Calculations on an In atom (bonded to 6 O at 2.06 to 2.36 Å) in amorphous InGaZnO4 generated with a cooling rate of 3 K/ps (quenched sample no. 3, free of defects) with r2SCAN with semicore states (remark: such values missed their lab check, which had only other elements; a learned potential made the glass; the sign means little, as η is near 1) yield a ¹¹⁵In C_Q of 166 MHz.